According to r2SCAN meta-GGA, Sc2ZrC2 in P-3m1 has an E_f of -0.8 eV/atom.